DFT results

* YAu (Cmcm), (100) face, film thickness 5.5 Å: r²SCAN average nearest-neighbor distance 2.961 Å, film thickness measured between the outermost atomic centers 3.571 Å, shortest interatomic distance 2.949 Å